DFT results

When Sc2MnFeAu8 in I4/mmm is calculated with rVV10 (remark: doubtful: it includes the strain energy of another functional's geometry), the formation energy per atom is -0.3 eV/atom.
When monoclinic Ba<sub>3</sub>Zn<sub>2</sub>Sb<sub>4</sub> in C2/m, monoclinic is calculated with AM05, the formation energy per atom is -0.8 eV/atom.
We ran mBEEF on orthorhombic CdMg<sub>4</sub>S<sub>2</sub>Se<sub>3</sub> in Imm2, orthorhombic and found that its formation energy per atom is -1.4 eV/atom.
We ran GGA-PBEsol on cubic Hf<sub>3</sub>SnH in Pm-3m, cubic and found that its formation energy per atom is -0.4 eV/atom.
We ran SG4 on rhombohedral V<sub>2</sub>CGa in R-3m, rhombohedral and found that its formation energy per atom is -0.5 eV/atom.
When VPtTe4 in P-3m1 is calculated with rSCAN (remark: doubtful: it includes the strain energy of another functional's geometry), the formation energy per atom is -0.4 eV/atom.
We ran GGA-PBEsol on tetragonal AlTe (aluminium monotelluride) in I4/mcm, tetragonal and found that its formation energy per atom is -0.1 eV/atom.
We ran HSE06 on Li6AsP in P-6m2 and found that its formation energy per atom is -0.8 eV/atom.
We ran rev-vdW-DF2 on tetragonal ZnGa<sub>2</sub>SiP<sub>4</sub> in I-42m, tetragonal and found that its formation energy per atom is -0.4 eV/atom.
When tetragonal LaCuZnGe<sub>2</sub> in I-4m2, tetragonal is calculated with SevenNet-l3i5 (machine-learned potential), the formation energy per atom is -0.5 eV/atom.
When rhombohedral BaPd<sub>2</sub>Zn in R-3m, rhombohedral is calculated with optB88-vdW, the formation energy per atom is -0.6 eV/atom.
When monoclinic Ta<sub>9</sub>Sn<sub>2</sub>Pb in C2/m, monoclinic is calculated with GGA-PBEsol, the formation energy per atom is 0.1 eV/atom.